amorphous In-Ga-Zn oxide (In:Ga:Zn = 3:1:2), O atom (bonded to 3 In and 1 Zn; 3.67 Å from the defect) at interstitial H (charge +1; as a hydroxyl; nearest metals In at 2.4 Å, In at 2.4 Å, Ga at 2.4 Å, Zn at 2.6 Å and Zn at 3.2 Å) | LAK on r2SCAN geometries (remark: such values missed their lab check; a learned potential made the glass) | quadrupole coupling C_Q of ¹⁷O -1.99 MHz
H_i in a-InGaSnZnO (In:Ga:Sn:Zn = 2:1:1:2), 145-atom sample no. 6 | r2SCAN meta-GGA (remark: a learned potential made the glass; the activation energy is too high, to judge by measurements on In-Ga-Zn oxides) | long-range migration barrier from the deepest site (charge +1) 1.55 eV
Ru2Al3 [I4/mmm], Br migration by the interstitial mechanism, in the fastest direction, within the (001) plane, under 1 bar each of HBr and H2, as if the solution stayed dilute and no compound formed | PBEsol + harmonic transition-state theory on rescaled r2SCAN geometries and vibrations (remark: not checked against measurements; the small cell strains the interstitial, raising its energy; the small cell strains the saddle, raising its energy; reaching this path from the most stable site may cost more) | log10 of the permeability in atoms/(m s) (100 °C) -95.3 | log10 of the permeability in atoms/(m s) (400 °C) -45.4 | log10 of the permeability in atoms/(m s) (800 °C) -22.2
Cu [Fm-3m], cleavage fracture on a (100) plane decorated with Ir_Cu substitutional defects, 3.92 Ir per nm² or 1 per 4 primitive cells of the plane, neutral cell, cut between atomic planes 1.79 Å apart | RPBE on rescaled r2SCAN geometries (remark: not checked against measurements) | relaxed work of separation (both faces together) 2.87 J/m²
gaseous BCl(PH3), name: chloro(phosphine)boron | binary-encounter-Bethe (BEB) theory on G0W0 levels//ωB97X-D3(BJ) (remark: not checked against measurements; a ground state's spin is unsure) | total electron-impact ionization cross section at 10 eV 0.121 Å² | total electron-impact ionization cross section at 12 eV 0.682 Å² | total electron-impact ionization cross section at 15 eV 2.03 Å² | total electron-impact ionization cross section at 20 eV 4.72 Å² | total electron-impact ionization cross section at 30 eV 8.18 Å² | total electron-impact ionization cross section at 50 eV 10.5 Å²
α-CaF2, sodium-oxygen pair (Na_Ca–O_F), charge +2, Cs symmetry, local vibrational mode: the highest of 2, mainly a stretch of F-O | RPBE at r2SCAN's lattice (remark: the structure may be metastable in r2SCAN; the structure changed as it relaxed) | harmonic wavenumber (72-site cell, one k-point) 823 cm-1
beta-ZrF4 (-111), reaction Zr* + 4 F* + 3 H(Me2amd)(g) → Zr vacancy + ZrF(Me2amd)3(g) + 3 HF(g) (Me2amd = N,N'-dimethylacetamidinate) at a top Zr atom (originally bonded to 6 F), 1.80 nm² cell | rev-vdW-DF2//r2SCAN+rVV10 (remark: r2SCAN+rVV10 missed its lab check on which materials etch) | overall reaction energy per atom removed 3.50 eV
the aqueous reaction CH3COOH + Si(OH)3(OSiF3) → SiF3(OC(O)(CH3)) + Si(OH)4, undissociated molecules at 1 mol/L in pure water, no explicit solvent | LC-ωPBE-D3(BJ)/SMD//B3LYP-D4 (remark: checked against only a few measurements) | Gibbs energy of reaction at 25 °C 42.9 kJ/mol
reaction HCOOH* → HCO* + OH* on Rh(211) precovered with 1.7 hfac per nm², 1.78 nm² cell, hfac: hexafluoroacetylacetonate | harmonic transition-state theory on optB88-vdW//rev-vdW-DF2 (remark: the same calculation in rev-vdW-DF2 missed its lab check on clean surfaces' barriers; the layer has a lower arrangement that the search missed; the search may have missed a lower arrangement of the layer) | log10 of the forward rate constant in s⁻¹ (200 °C) 4.6 | log10 of the forward rate constant in s⁻¹ (300 °C) 5.9 | log10 of the forward rate constant in s⁻¹ (400 °C) 6.9 | log10 of the backward rate constant in s⁻¹ (300 °C, per site at unit coverages) 1.4
Ta_5 cluster on monolayer MoSe2, lowest form found, unreacted with the surface | DFT (PBEsol) (remark: the same calculation in r2SCAN+rVV10 missed its lab check; a larger cell may hold a lower, longer shape; rests on an intact structure that is metastable against reacting with the surface; the program warned about an electronic state) | energy to detach one atom as an isolated adatom 4.19 eV
quartz (SiO2) [P3221], hafnium-hafnium pair (Hf_Si–Hf_Si), in its lowest form at each charge | r2SCAN meta-GGA (remark: the pair may not be bound; depends on the cell's size; one charge would lose its carrier to a band; not checked against measurements) | pressure coefficient of the transition level's height above the valence band (+1/0) 132 meV/GPa | pressure coefficient of the transition level's depth below the conduction band (+1/0) -39 meV/GPa
V_O+H complex in a-InHfO with In:Hf = 5:1, 10 sampled sites that can trap electrons, Fermi level at the conduction band minimum | r2SCAN meta-GGA (remark: a learned potential made the glass; not checked against measurements) | share of sites whose stable charge is +1 100 %